Calculated properties

4H-silicon carbide, Mo incorporated on the Si sublattice (MoSi), 4H polytype, charge +1, spin 1/2, on the quasi-cubic site of Si, about Cs symmetry, nucleus: C with 4 Si at 1.87 to 1.89 Å, 4.37 Å from the atom with the most spin, mean of 2 alike by DD-PBE0 on HSE06 geometries -> isotropic ¹³C hyperfine coupling a 2.50 MHz, axial ¹³C hyperfine coupling b (A∥ = a + 2b) 0.39 MHz, net spin on the atom (in its Voronoi cell) 0.002 electrons